Computed values

PW91 gives TlInTe5 [C2] (remark: doubtful: it includes the strain energy of another functional's geometry) an energy relative to the I-4 order with 100% unlike pairs of -1.018 meV/atom.